Simulation summary

Crystal & Space group & Case & Method & Remark & Result \\
\hline
B20 cobalt monosilicide & P2$_1$3 & cobalt-site zirconium & DFT-PBEsol & not checked against measurements & Ω$_{rel}$ 16.7 Å³; solute local moment 0.0 μ_B; ΔM$_{tot}$ (defective minus pristine cell) 0.0 μ_B; rate of change of formation energy with (001) in-plane biaxial tensile strain -306 meV/%; dE_f/dε (uniaxial stress ∥ [100], tensile ε > 0) -110 meV/% \\
monoclinic hafnium oxide & - & hafnium-site tin, charge +1, spin 1/2, about C1 symmetry, nucleus: Sn with 7 O at 2.03 to 2.33 Å, part of the defect, 2.16 Å from the atom with the most spin & r2SCAN on HSE06 geometries & the isotropic part lacks core polarization & isotropic ¹¹⁹Sn hyperfine coupling constant A$_{iso}$ 138 MHz; axial component b of the tin-119 hyperfine tensor (A∥ = A$_{iso}$ + 2b) 4.41 MHz \\
amorphous In-Ga-Zn oxide (In:Ga:Zn = 5:1:3) & - & Zn atom (bonded to 4 O at 1.95 to 2.17 Å), defect-free, quenched sample 4 & DFT (r2SCAN) & such values missed their lab check; a learned potential made the glass & ⁶⁷Zn C_Q 29.3 MHz; asymmetry parameter η of the electric field gradient tensor 0.45 \\
bare ruthenium(0001) & - & reaction Ru(chd)(CO)3 → C9H7O3Ru* + H* (by C-H scission; Ru(chd)(CO)3 = tricarbonyl(1,3-cyclohexadiene)ruthenium) at a full inhibitor layer of pyridine (bound by pyridine → pyridine*; 2.5 per nm²), lateral cell area: 1.57 nm² & rev-vdW-DF2//r2SCAN+rVV10 & not checked against measurements; the inhibitors move aside, over an unknown barrier & transition-state level, with the zero of energy at the separated reactants 1.08 eV; activation energy from the adsorbed state 1.65 eV; change in transition-state energy due to the inhibitor (inhibited − uninhibited, most favorable site on each) 3.48 eV \\
the first transition state in the aqueous cleavage of the Si-H bond of Si(SiH3)2(OH)-H (a cluster model of silicon) by F⁻ & - & 3 further explicit waters, etchant at 1 mol/L, associative path; at this point: Si-F forms & B3LYP-D4/C-PCM & - & Si–H_LG distance (LG: leaving group) 1.519 Å; modulus of the imaginary frequency ω$_i$ 99 1/cm; length of the partially formed Si-F bond 2.146 Å; forming bond–leaving group bond angle 176 deg \\
H–Si(110) (every top-layer Si singly H-terminated) & - & reaction Si-H* + PH2(tBu) → Si-PH(tBu)* + H2 (PH2(tBu) = (tert-butyl)phosphine), lateral cell area: 1.25 nm² & r2SCAN+rVV10 & this method missed its lab check on barriers & activation energy from the adsorbed state 1.92 eV; transition-state level, with the zero of energy at the separated reactants 1.63 eV \\
gas-phase reaction Ga(iPr)3 → Ga(iPr)2 + iPr & - & - & r2SCAN-D4//PBE0-D3(BJ) & not checked against measurements & bond dissociation enthalpy at 298 K 239.4 kJ/mol \\
Si-terminated ZrSi$_2$(021) surface with an adsorbed layer of atomic hydrogen (lattice constants c < a < b) & - & simulation cell of 0.92 nm² in the surface plane & rev-vdW-DF2 & not checked against measurements; at best metastable in rev-vdW-DF2 & mean formation energy per adsorbate at 21.8 per nm², against H$_2$(g) -0.08 eV \\